formula; case; theory; remark; lowest segregation energy E_seg,min with respect to the most stable solute site in bulk W (negative if bound) [eV]
Mo at the Σ3 (112)[1-10] symmetric tilt grain boundary (coherent twin) in bcc W; 1.36 solute atoms per nm²; RPBE; the same calculation in r2SCAN missed its lab check; -0.04